Calculations on an InAl2P3(100) slab (No. 119) (5.9 Å film) with optB88-vdW yield a calculated smallest valence-to-conduction band gap at the same k-point of 0.693 eV.

Calculations on a wurtzite magnesium telluride(10-10) slab (8.0 Å film) with PBE yield a calculated smallest valence-to-conduction band gap at the same k-point of 2.481 eV. In experiments on bulk MgTe (β, wurtzite, P63mc), the band gap is 3.49 eV (direct).

With HSE06@PBE, we obtain for a LiSi2N3(110) slab (No. 36) (9.1 Å film) a calculated smallest valence-to-conduction band gap at the same k-point of 5.239 eV.

With HSE06@PBE, we obtain for an ordered Ge0.5Sn0.5O2(010) slab (No. 65) (13.1 Å film) a calculated smallest valence-to-conduction band gap at the same k-point of 2.583 eV.